Computed values

Crystal & Space group & Method & Formation energy referenced to the I41/a phases of MgAu$_2$Se$_4$ and MgAu$_2$S$_4$ [meV per atom] \\
\hline
triclinic ordered MgAu$_2$Se$_{1.5}$S$_{2.5}$ & P1 & PBEsol0 & 4.888 \\